{"compound": "HfSi", "space_group": "No. 62", "system": "antisite disorder, long-range order parameter 0.75, where 1 is ordered and 0 random", "method": "DFT (PBEsol)", "remark": "the lattice partly rebuilt itself on relaxing; a cell changed shape, which a film might not allow", "typical Hf–Hf nearest-neighbor distance [Å]": 3.08, "typical nearest-neighbor distance from Hf to Si [Å]": 2.66, "typical Si–Si nearest-neighbor distance [Å]": 2.43}